GGA-PBEsol gives Ba$_4$N$_2$FCl (R$\bar{3}$m) a C$_{13}$ of 33.87 GPa, a C$_{33}$ of 77.80 GPa, a C$_{44}$ of 22.25 GPa, a Poisson's ratio (Voigt–Reuss–Hill average) of 0.305, an isotropic aggregate V$_P$ of 3.829 km/s and a transverse acoustic velocity v$_T$ in polycrystalline form of 2.029 km/s.